Simulation summary

gas-phase oxidative addition Mo(EtCp)2 + H2O → MoH(EtCp)2(OH)
functional: ωB97X-D3(BJ)
Hirshfeld atomic charge on molybdenum in reactant 1: 0.36 e
r(O-H) for the reacting bond of reactant 2: 0.96 Å
Mayer bond order (MBO) of the reactive O–H bond in the second reactant: 1.00
Hirshfeld (stockholder) charge of oxygen in the second reactant: -0.33 e

oxidative addition reaction MoBr4 + H2O → MoH(OH)Br4 in the gas phase
functional: ωB97X-D3(BJ)
Hirshfeld atomic charge on molybdenum in reactant 1: 0.49 e
r(O-H) for the reacting bond of reactant 2: 0.96 Å
Mayer bond order (MBO) of the reactive O–H bond in the second reactant: 1.00
Hirshfeld (stockholder) charge of oxygen in the second reactant: -0.33 e